Calculated properties

rev-vdW-DF2 gives the band of the torsion of OH bonded to Ga (mixed with the Ga-O stretch of OH bonded to Ga; torsion of OH2 bonded to Ga; the highest in wavenumber of 4 such; one mode per cell) on GaN(0001) slab with its topmost Ga atoms present as 75% Ga–OH and 25% Ga–H2O (1.0 nm² supercell) (remark: not checked against measurements; the slab has an unscreened polarization field) an infrared band strength per cell for out-of-plane polarisation of 2.5 km/mol.
rev-vdW-DF2 predicts that the band of the bend of H bonded to two Si (one mode per cell) at the reacting site after the step SiH3* → SiH* + H2(g) (at two bonded surface atoms (Si-SiH3 and Si-H)) on otherwise H-passivated (110) surface of Si (1.3 nm² supercell) (remark: not checked against measurements; the product may have lower forms) has an infrared band strength per cell for out-of-plane polarisation of 1.8 km/mol.
r2SCAN+rVV10 predicts that the band of the Hf-Cl stretch of Cl bonded to Hf (one mode per cell) at the reacting site after the step Hf-O-H* + HfCl4 → Hf-O-HfCl3* + HCl (earlier: HfCl4 binds at O-H and loses Cl as HCl, then H2O replaces the grafted group's Cl with OH, releasing HCl (three times)) on SiO2(101) (α-cristobalite, 4.9 single silanols/nm²) (1.6 nm² supercell) (remark: not checked against measurements; the product may have lower forms; less sure, as it couples to atoms that were held) has an infrared band strength per cell for out-of-plane polarisation of 0.4 km/mol.
r2SCAN+rVV10 gives the band of the C-H stretch of CH3 bonded to N (the 2nd highest in wavenumber of 3 such; 2 modes per cell) at the reacting site after the step N-H* + Hf(NEtMe)4 → N-Hf(NEtMe)3* + HNEtMe on AlN(10-10) fully covered with Al–NH2 and N–H groups (one adsorbate per top-layer Al or N) (0.9 nm² supercell) (remark: not checked against measurements; noisy force constants; the product may have lower forms) an infrared band strength per cell for out-of-plane polarisation of 53 km/mol.
DFT-PBEsol gives the band of the O-H stretch of hydrogen-bonded OH bonded to Hf (one mode per cell) on a-HfO2 (6.7 OH/nm²) (1.2 nm² supercell) (remark: not checked against measurements; one small patch, and a learned potential made the glass) an infrared band strength per cell for out-of-plane polarisation of 39 km/mol.
DFT-PBEsol predicts that the band of the scissor of NH2 bonded to Hf and Si (the lower in wavenumber of 2 such; 2 modes per cell) at the reacting site after the step N-H* + Hf(OMe)4 → N-Hf(OMe)3* + MeOH on β-Si3N4(0001) with 6.0 NH2 and 6.0 NH per nm² (1.5 nm² cell) (remark: not checked against measurements; the product may have lower forms; rough, from few k-points) has an infrared band strength per cell, summed over the two in-plane axes of 15 km/mol.
DFT-PBEsol predicts that the band of the bend of GeH bonded to three Ge (4 modes per cell) at the reacting site after the step GeH4(g) → GeH3* + H* (at two bonded surface atoms (bare Ge and bare Ge)) on otherwise H-passivated (110) surface of Ge (1.4 nm² supercell) (remark: not checked against measurements; the product may have lower forms) has an infrared band strength per cell for out-of-plane polarisation of 2.4 km/mol.
DFT-PBEsol gives the band of the O-H stretch of OH bonded to two Al (the higher in wavenumber of 2 such; 2 modes per cell) at the reacting site before the step O-H* + O-HfCl3* → (O)2HfCl2* + HCl (earlier: HfCl4 binds at O-H and loses Cl as HCl) on hydroxylated α-Al2O3(0001), with 15.3 bridging OH per nm² (1.4 nm² cell) (remark: not checked against measurements; rough, from few k-points) an infrared band strength per cell, summed over the two in-plane axes of 8.2 km/mol.
rev-vdW-DF2 predicts that the band of the antisymmetric Hf-Cl stretch of Cl bonded to Hf (2 modes per cell) at the reacting site after the step C-H* + HfCl4 → C-HfCl3* + HCl on diamond(111), with one H on each top C atom (0.9 nm² cell) (remark: not checked against measurements; the product may have lower forms) has an infrared band strength per cell for out-of-plane polarisation of 0.3 km/mol.
r2SCAN+rVV10 predicts that the band of the umbrella of GeH3 bonded to Si (one mode per cell) at the reacting site after the step GeH4(g) → GeH3* + H* (at the two atoms of one dimer (bare Si and bare Si)) on clean Si0.5Ge0.5(001)-2×1 (2.5 nm² supercell) (remark: not checked against measurements; this method's intensities are noisy on Si and Ge, and weak ones by twofold or more; the product may have lower forms) has an infrared band strength per cell for out-of-plane polarisation of 92 km/mol.
DFT-PBEsol gives the band of the O-H stretch of OH bonded to three Mg (4 modes per cell) at the reacting site before the step O-H* + SiMe3(NMe2) → O-SiMe3* + HNMe2 on hydroxylated MgO(111), with 13.1 bridging OH per nm² (0.9 nm² supercell) (remark: not checked against measurements; rough, from few k-points) an infrared band strength per cell, summed over the two in-plane axes of 0.0 km/mol.